Computed values

Br₁₂CTi₆ (P1̄); r2SCAN+U+rVV10; effective mass of holes at 9° to the b-axis: 13 mₑ
FeVO4 (Pnc2); r2SCAN+U; electron effective mass: 2.50 mₑ